Ir$_2$AgCu$_3$Al$_2$ [R3m, rhombohedral], in the Ni$_2$AgCu$_3$Al$_2$ lattice; DFT-r2SCAN; average DOS within approximately ±0.2 eV of the Fermi level: 0.380 states/eV per atom
TaAg$_8$ [I4/mmm, tetragonal], under 6 GPa pressure; DFT-PBEsol; average DOS within approximately ±0.2 eV of the Fermi level: 0.385 states/eV per atom
Ta2Nb2VN5 [P-6m2], +1.5% biaxial strain in the (0001) plane; DFT-r2SCAN; average DOS within approximately ±0.2 eV of the Fermi level: 0.071 states/eV per atom; E(ε) − E(0): 11.09 meV per atom; mean in-plane stress (negative in compression): 11.16 GPa
Cu$_5$Sn [Cmmm, orthorhombic], under 8 GPa pressure; GAM; average DOS within approximately ±0.2 eV of the Fermi level: 0.271 states/eV per atom